Calculated properties

- pristine Cu(111), reaction Ru(tmm)(CO)3 → Ru(tmm)(CO)2* + CO* (Ru(tmm)(CO)3 = tricarbonyl(trimethylenemethane)ruthenium) at a full inhibitor layer of thiophene (bound by thiophene → C4H3S* + ½ H2; 4.7 per nm²), less one molecule per cell,, 1.48 nm² of surface per supercell: r²SCAN+rVV10 (remark: not checked against measurements; from a constrained structure, not a true saddle; the inhibitors move aside, over an unknown barrier) transition-state energy relative to the separated reactants 1.48 eV, activation barrier from the adsorbed state 2.03 eV, transition-state destabilization by the inhibitor (positive if raised), inhibited minus uninhibited surface at their respective best sites 2.10 eV
- amorphous HfO2 with 6.7 OH per nm², reaction MoCl5 → MoCl4* + Cl* at a full inhibitor layer of acetylacetone (enol) (bound by Hacac + OH* → C5H7O2* + H2O; 3.3 per nm²), less one molecule per cell,, 1.19 nm² cell: rev-vdW-DF2//r²SCAN+rVV10 (remark: not checked against measurements; one patch of a glass that a learned potential made; the inhibitors move aside, over an unknown barrier; the top may be a constrained point on the way into the layer) transition-state energy relative to the separated reactants -0.26 eV, transition-state destabilization by the inhibitor (positive if raised), inhibited minus uninhibited surface at their respective best sites 1.91 eV
- pristine Ru(0001), reaction [C4H9S]* + Ru(acac)3 → acac* + [C4H9S]Ru(acac)2 (Ru(acac)3 = tris(acetylacetonato)ruthenium) at a full inhibitor layer of butanethiol (bound by BuSH → C4H9S* + ½ H2; 5.7 per nm²), less one molecule per cell,, 1.57 nm² of surface per supercell: optB88-vdW//r²SCAN+rVV10 (remark: not checked against measurements; a structure isn't fully relaxed; a surface atom is drawn up, over an unknown barrier; from a constrained structure, not a true saddle) transition-state energy relative to the separated reactants 5.03 eV, activation barrier from the adsorbed state 6.36 eV
- bare W(110), reaction SiH3(NiPr2) → SiH2(NiPr2)* + H* (SiH3(NiPr2) = (diisopropylamino)silane) at a full inhibitor layer of butanethiol (bound by BuSH → C4H9S* + ½ H2; 6.1 per nm²), 1.48 nm² cell: rev-vdW-DF2//r²SCAN+rVV10 (remark: not checked against measurements; from a constrained structure, not a true saddle) transition-state energy relative to the separated reactants 5.62 eV, activation barrier from the adsorbed state 5.97 eV